DFT results

PBEsol predicts that neutral Si_Sn in ordered Si₀.₅Ge₀.₃₇₅Sn₀.₁₂₅ (space group #38) (32 atoms per supercell, pure elements as reference) has a formation energy E_f of -0.56 eV.